Sc4VP5 (space group Immm) by r²SCAN → density 3.547 g/cm³, mean distance to the nearest neighbour 2.592 Å, lattice constant a 3.729 Å, lattice constant b 5.251 Å, lattice constant c 18.44 Å, mean distance from the V site to its 6 nearest neighbours 2.561 Å
monoclinic Cu4MgSn (space group C2/m) by r²SCAN → density 7.660 g/cm³, mean distance to the nearest neighbour 2.582 Å, lattice constant a 9.008 Å, lattice constant b 3.385 Å, lattice constant c 5.959 Å, β of the conventional cell 108.6 °